First-principles data

We ran DFT-r2SCAN on Sc substituting for Hf in YHfGe (P4/nmm) (1 in 8) and found that its average DOS within approximately ±0.4 eV of the Fermi level is 0.699 states/eV per atom.
When Cd incorporated on the Ga sublattice (Cd(Ga)) in CrPt₉Ga₂ (P4/mmm) (sublattice concentration 1/8) is calculated with DFT-r2SCAN, the average DOS within approximately ±0.4 eV of the Fermi level is 0.764 states/eV per atom, the spin polarisation near the Fermi level is 27.84 %, the net spin magnetization integrated over the cell is 11.02 μB and the maximum site-projected spin moment is 3.132 μB.
We ran DFT-r2SCAN on Pd2NiTe6 (P-31m) and found that its average DOS within approximately ±0.4 eV of the Fermi level is 0.469 states/eV per atom.
We ran DFT (LDA) on InB₂NSb₂ (Cm) (remark: doubtful: the average over energy may be far from the value at the Fermi level itself, and can even change the other way) and found that its average DOS within approximately ±0.4 eV of the Fermi level is 0.104 states/eV per atom.
When a neutral Zr monovacancy (V(Zr)) in Zr₄GaSi (I422) (supercell size: 24 atoms) is calculated with DFT-HSE06, the average DOS within approximately ±0.4 eV of the Fermi level is 0.680 states/eV per atom.
When WTe₃ (P2₁/m) is calculated with mBEEF, the average DOS within approximately ±0.4 eV of the Fermi level is 0.399 states/eV per atom.
We ran DFT-PBEsol on Zn incorporated on the Ga sublattice (Zn(Ga)) in Sc₂AgGa (P4/mmm) (sublattice concentration 1/8) and found that its average DOS within approximately ±0.4 eV of the Fermi level is 0.785 states/eV per atom.
When NbW₃S₅Te₃ (P3m1) is calculated with r2SCAN-L, the average DOS within approximately ±0.4 eV of the Fermi level is 0.285 states/eV per atom.